DFT results

1. MoNTa (P4/nmm): GGA-PBEsol density of states within about 0.2 eV of the Fermi level 0.252 states/eV per atom, shear modulus (Hill average) 183.5 GPa, Young's modulus (Hill average) 464.1 GPa, elastic constant C11 598.4 GPa, elastic constant C12 228.5 GPa, elastic constant C13 187.3 GPa